compound & system & theory & remark & infrared intensity (per cell, field normal to the surface) [km/mol] \\
\hline
amorphous SiO$_{2}$ surface carrying 4.1 × 10¹⁴ OH/cm² & band of the O-H stretch of hydrogen-bonded OH bonded to Si (the 3rd highest in wavenumber of 3 such; one mode per cell) at the reacting site after the step O-H* + SiMe3(OMe) → O-SiMe2(OMe)* + CH4, 1.5 nm² surface cell & r²SCAN+rVV10 & not checked against measurements; one small patch, and a learned potential made the glass; the product may have lower forms & 77 \\